Simulation summary

| Compound | Symmetry | System | Functional | Remark | Result | lab value |
|---|---|---|---|---|---|---|
| ordered Hf$_{0.5}$Ti$_{0.5}$S$_{2}$ | I4$_{1}$/amd, no. 141 | - | MACE-MPA-0+D3(BJ) (machine-learned potential) | - | E$_{form}$ -1.22 eV per atom | - |
| Ga$_{2}$InN$_{2}$Sb | I-4m2, no. 119 | - | PET-OMat-S (machine-learned potential) | - | atomic volume 18.4 Å³ per atom | - |
| SnAl$_{3}$Pd$_{4}$ | R3, no. 146 | - | DFT (PBE) | - | atomic volume 15.8 Å³ per atom | - |
| IGZO | R3m, no. 160 | -1.5% uniaxial strain along [0001], other dimensions held | DFT (PBEsol) | - | E(ε) − E(0) 2.356 meV/atom; uniaxial stress (tension positive) -3.991 GPa | - |
| α-VSO$_{5}$ | - | no spin | PBE+U | doubtful: it includes the strain energy of another functional's geometry | relative energy vs. FM start 1236 meV per V atom | - |
| ordered Ta$_{0.5}$Nb$_{0.5}$C | P4/mmm, no. 123 | +1.5% uniaxial strain along [110] | DFT (PBEsol) | without LO-TO splitting | ω$_{max}$(Γ) 622 cm^-1 | - |
| InGa | R-3m | - | DFT (PBEsol) | doubtful: the k-mesh, or the interpolation on it, may be too coarse | average nearest-neighbor distance 3.020 Å; a-axis length 3.292 Å; unit-cell edge length c 14.08 Å; minimum distance from Ga to any other atom 3.020 Å | - |
| MgTl$_{3}$ | P6$_{3}$/mmc, no. 194 | -3% uniaxial strain along [11-20] | DFT (PBE) | - | atomic volume 29.2 Å³ per atom | - |
| wurtzite BeO | P63mc | +3% uniaxial strain along [11-20], other dimensions held | DFT (PBEsol) | without LO-TO splitting | ω$_{max}$(Γ) 850 cm^-1 | unstrained BeO (bromellite, P63mc): highest zone-centre phonon 1097 cm⁻¹ (Raman) |
| NiTi$_{3}$Si$_{4}$ | Pmc2$_{1}$, no. 26 | +1% biaxial strain in the (001) plane | DFT (PBE) | - | maximum first-shell Si–neighbour separation r$_{max}$ 2.781 Å; strain perpendicular to the (001) plane -1.167 % | - |
| CoFe$_{7}$ | Immm, no. 71 | - | MEAM (force field) | without LO-TO splitting | ω$_{max}$(Γ) 298 cm^-1 | - |
| GaAl$_{2}$In$_{2}$Y$_{3}$N$_{8}$ | Cm, no. 8 | -2.4% uniaxial strain along [100] | DFT (r2SCAN) | - | conduction-band effective mass 0.53 m₀ | - |
| zinc-blende ZnSe | F-43m | -4.5% biaxial strain in the (001) plane | DFT (PBE) | - | calculated E$_{gap}$ 1.14 eV | unstrained ZnSe (F-43m): band gap 2.8 eV (bulk) |
| BaSrTi2O6 | Cm | - | DFT (PBEsol) | - | calculated E$_{gap}$ 2.12 eV | Ba0.5Sr0.5TiO3 (alloy, Pm-3m): optical gap 3.96 eV (film) |
| CdHgSeTe | Pmm2 | -2% biaxial strain in the (001) plane | Stillinger-Weber (force field) | - | atomic volume 30.2 Å³ per atom | - |
| ordered HgS$_{0.5}$Se$_{0.5}$ | R3m, no. 160 | - | DFT (PBE) | - | atomic volume 29.1 Å³ per atom | - |